First-principles data

When anti-Ruddlesden–Popper Ca4As2O (I4/mmm) (no spin) is calculated with r2SCAN, the calculated E_g^dir is 1.82 eV.